GGA-PBEsol run on IrCo3GeSi3 (space group R3), at 4.5 GPa finished: unit-cell edge length a = 6.337 angstrom, c lattice constant = 7.874 angstrom, calculated density = 9.568 g/cc, avg. NN distance rNN = 2.336 angstrom